First-principles data

Formula	Space group	Case	Theory	Remark	Result
Ir	Fm$\bar{3}$m, #225	free-standing (111) slab, 0.67 nm thick,, slab of 3 atomic layers, ordered F adlayer (7.8 atoms/nm²) on the top surface, 300 K, transport along [10$\bar{1}$]	RPBE on rescaled r²SCAN geometries	not checked against measurements	width-normalised ballistic conductance for a chemical potential shift of -0.2 eV 14.0 G₀/nm; width-normalised ballistic conductance for a chemical potential shift of -0.1 eV 14.0 G₀/nm; width-normalised ballistic conductance for a chemical potential shift of +0.1 eV 14.1 G₀/nm; width-normalised ballistic conductance for a chemical potential shift of +0.2 eV 13.8 G₀/nm
O vacancy near the interface of a Hf$_{0.5}$Zr$_{0.5}$O$_{2}$ and SiO$_{2}$ bilayer on Si(001), Hf$_{0.5}$Zr$_{0.5}$O$_{2}$ outermost	-	0.1 Å into the amorphous Hf0.5Zr0.5O2 from interface 3, the second interface of SiO2 with Hf0.5Zr0.5O2, at a site bonded to 1 Si + 1 Zr, Fermi level at the VBM of Si, against O2 molecules	HISS	one site in one model; a lower structure may be missing; not checked against measurements	ΔH$_{f}$ (q = +2) 6.33 eV
pristine (010) facet of Pnma NiSi (smallest lattice constant b)	-	C atom (bonded to 3 H and N; one of 4 alike) of intact adsorbed SiH2(NMe2)2, coverage 0.89 × 10¹⁴ cm⁻²	RPBE ΔSCF on r²SCAN+rVV10 geometries	its lab check passed, but had no case like this; the thin slab distorts; the surface is metastable, as it has a lower form; the hole is probably overscreened in this small cell; a charge-transfer final state, so the main line may lie higher	carbon 1s electron binding energy below the Fermi level after calibration against a single experimental peak 286.52 eV
bare Mo(110)	-	reaction MoCl5 → MoCl4* + Cl* at a full inhibitor layer of p-toluidine (bound by toluidine → C7H8N* + ½ H2; 2.0 per nm²), less one molecule per cell,, 1.54 nm² cell, gas at 10 Pa	transition-state theory on rev-vdW-DF2//r²SCAN+rVV10	not checked against measurements; an upper limit; with estimated vibrations	log10 of the reaction probability at 400 °C 0.0
amorphous InGaZnO4 with 6.9 OH per nm²	-	surface Zn atom (bonded to 3 O, and to S of the adsorbate; 3.3 Å below the adsorbate-free surface's top heavy atom) beside reacted H2S (split into SH (on Zn) and H (on O)), coverage 0.86 per nm²	r²SCAN on r²SCAN+rVV10 geometries	one small patch, and a learned potential made the glass; the surface is metastable, as it has a lower form; other products may be lower	Bader atomic charge q(Zn) in the electronic ground state 1.17 e; Bader charge on core-ionised Zn, counting the hole's positive charge 1.73 e
single gas-phase pair of neutral O and Zr atoms	-	zero of energy at infinitely separated atoms, lowest electronic state obtained	scalar-relativistic PBE0	not checked against measurements	potential energy of interaction with the atoms 0.15 Å apart 10531.7 eV; potential energy of interaction with the atoms 0.2 Å apart 6187.0 eV; potential energy of interaction with the atoms 0.25 Å apart 3929.8 eV; potential energy of interaction with the atoms 0.3 Å apart 2581.6 eV; potential energy of interaction with the atoms 0.35 Å apart 1755.4 eV; potential energy of interaction with the atoms 0.4 Å apart 1235.1 eV
amorphous In-Zn mixed oxide with a molar In-to-Zn ratio of 1:5	-	Zn atom (with a share of the trapped electrons; neighbours O at 1.97, 1.98 and 2.00 Å; nearest metal In at 2.80 Å; 4.17 Å from the defect) at interstitial H (charge -1; as a hydroxyl; nearest metals Zn at 2.4 Å, Zn at 2.4 Å, Zn at 2.6 Å, Zn at 2.8 Å and Zn at 2.9 Å)	r2SCAN meta-GGA	such values missed their lab check; a learned potential made the glass; it may ionize in a larger cell; metals trap two of the electrons, and in HSE06 such forms are almost never as stable as charge +1; includes a lasting rearrangement of the glass	⁶⁷Zn quadrupole coupling constant (C_Q) 16.3 MHz; electric field gradient asymmetry parameter 0.63
α-quartz SiO$_{2}$	-	Cu incorporated on the Si sublattice, charge 0, spin 3/2, about C2 symmetry, nucleus: Si with 4 O at 1.61 to 1.63 Å, 3.11 Å from the atom with the most spin, mean of 2 alike, the lower in isotropic coupling's size of 2 such	HSE06 hybrid DFT	the isotropic part lacks core polarization	A$_{iso}$(²⁹Si) 0.41 MHz; anisotropic HF interaction constant b for ²⁹Si (defined by A∥ = a + 2b) -0.89 MHz
tetragonal polymorph of ZrO$_{2}$ (P42/nmc)	-	pinned to the (101) surface mesh of the polar phase at -1% biaxial strain, own lowest-energy film orientation	r2SCAN meta-GGA	not checked against measurements	average high-frequency dielectric constant ε$_{∞}$ 5.07
zinc-blende AlAs	-	P in an interstitial position	HSE06 hybrid DFT	-	nearest-neighbor P-Al distance (charge state -1) 2.23 Å
Al$_{2}$O$_{3}$	-	Al primary knock-on atom (PKA), corundum-type, single 29.7 eV recoil event in a cell of 190 atoms at 0 K, primary knock-on atom bonded to 6 O, launched ~3° from directly away from one bonded neighbour and 14° from directly towards another, 61° from [0001], aimed to miss the O atom 1.9 Å ahead by 0.5 Å	r²SCAN molecular dynamics	-	PE at 37.24 fs, referenced to the perfect lattice 22.11 eV; PE at 55.49 fs, referenced to the perfect lattice 23.82 eV; PE at 81.74 fs, referenced to the perfect lattice 22.76 eV; PE at 120.12 fs, referenced to the perfect lattice 18.05 eV; PE at 181.27 fs, referenced to the perfect lattice 18.10 eV; PE at 270.56 fs, referenced to the perfect lattice 16.57 eV
Mo$_{2}$N	I4$_{1}$/amd, #141	free-standing (101) slab, 0.75 nm thick,, conduction along [010] at 300 K, slab of 12 atomic layers cleaved to leave Mo 0.94 Å above the underlying Mo/N plane on each face	r2SCAN meta-GGA	not checked against measurements	width-normalised ballistic conductance for a chemical potential shift of -0.2 eV 5.46 G₀/nm; width-normalised ballistic conductance for a chemical potential shift of -0.1 eV 4.89 G₀/nm; width-normalised ballistic conductance for a chemical potential shift of +0.1 eV 4.18 G₀/nm; width-normalised ballistic conductance for a chemical potential shift of +0.2 eV 3.60 G₀/nm
gaseous In(vinyl)	-	name: vinylindium	PBE0-D3(BJ)//ωB97X-D3(BJ)	not checked against measurements	vertical ionisation energy (VIE) 7.60 eV; adiabatic IE 7.38 eV; vertical electron affinity 0.23 eV; adiabatic electron affinity 0.32 eV; anion vertical detachment energy 0.32 eV
4H-SiC	P63mc	interstitial H next to interstitial N, in its lowest form at each charge	DD-r²SCAN	not checked against measurements	lowest principal value of the elastic dipole tensor for q = +1, E$_{F}$ = E$_{VBM}$ (positive = expansive) 7.6 eV; median eigenvalue of P$_{ij}$ for q = +1 and E$_{F}$ = E$_{v}$ (positive = lattice expansion) 12.8 eV; largest principal value of the elastic dipole tensor in charge state +1 with the Fermi level at the VBM (positive for lattice expansion) 32.0 eV
interstitial H in amorphous Ga-Zn-O with an Ga/Zn atomic ratio of 1/5	-	average over sites	DD-PBE0 + transition-state theory with r²SCAN prefactors	a learned potential made the glass; not checked against measurements	order of magnitude (log10) of the per-second rate of the lowest-barrier H hop among the metals at 100 °C, charge state -1 2.1; order of magnitude (log10) of the per-second rate of the lowest-barrier H hop among the metals at 250 °C, charge state -1 5.2; order of magnitude (log10) of the per-second rate of the lowest-barrier H hop among the metals at 400 °C, charge state -1 7.0
pristine rhodium (111) substrate	-	Al atom (bonded to 2 Cl and C, and to 3 Rh of the surface) of intact adsorbed AlMeCl2, coverage 1.01 × 10¹⁴ cm⁻²	r²SCAN+rVV10	-	length of the shortest aluminum–chlorine bond 2.11 Å; maximum Al–Cl bond length 2.24 Å; internuclear distance of the aluminum-carbon bond 2.25 Å; minimum Al–Rh bond distance to the substrate 2.44 Å; largest Al(adsorbate)–Rh(surface) bond distance 2.78 Å; vertical distance above the highest heavy atom of the adsorbate-free surface 2.1 Å